DFT results

| formula | system | functional | remark | smallest bonded O–Hf distance [angstrom] | longest O–Hf bond [angstrom] | oxygen–iridium bond distance to the adsorbate [angstrom] |
|---|---|---|---|---|---|---|
| OH-terminated m-HfO2(-111) (terminal OH: 2.3 nm⁻², bridging OH: 2.3 nm⁻²) | surface O atom (bonded to 2 Hf, and to Ir of the adsorbate; 0.7 Å below the adsorbate-free surface's top heavy atom) beside the adsorbed product of the step O-H* + Ir(acac)3 → O-Ir(acac)2* + Hacac, coverage 0.76 per nm² | r2SCAN+rVV10 | the product may have lower forms | 2.01 | 2.10 | 2.00 |